{"formula": "wurtzite-structured GaN(0001) thin film with nitrogen-terminated MoN(0001) top and bottom electrodes shorted together", "case": "8 cation planes thick, NiAs-type MoN strained to fit the film, abrupt single-domain model, at the interface that the polarization points away from", "xc": "r²SCAN+rVV10", "remark": "not checked against measurements; an electrode reconstructed", "areal density of contacts from the film's N to the electrode's N [per nm²]": 11.4, "shortest length of contacts from the film's N to the electrode's N [Å]": 1.43, "mean length of contacts from the film's N to the electrode's N [Å]": 1.43, "areal density of contacts from the film's Ga to the electrode's N [per nm²]": 3.8, "shortest length of contacts from the film's Ga to the electrode's N [Å]": 1.88, "mean length of contacts from the film's Ga to the electrode's N [Å]": 1.88}
{"formula": "wurtzite Ga0.67Sc0.33N(0001) film sandwiched between N-terminated TiN(111) electrodes under short-circuit conditions", "case": "monodomain film with 8 cation planes and abrupt contacts, minority cation ordered in zigzag chains, mismatch taken up by straining the rocksalt TiN, contact at the tail end of P", "xc": "r²SCAN+rVV10", "remark": "not checked against measurements", "areal density of contacts from the film's N to the electrode's N [per nm²]": 7.0, "shortest length of contacts from the film's N to the electrode's N [Å]": 1.43, "mean length of contacts from the film's N to the electrode's N [Å]": 1.43, "areal density of contacts from the film's Sc to the electrode's N [per nm²]": 3.5, "shortest length of contacts from the film's Sc to the electrode's N [Å]": 2.16, "mean length of contacts from the film's Sc to the electrode's N [Å]": 2.16}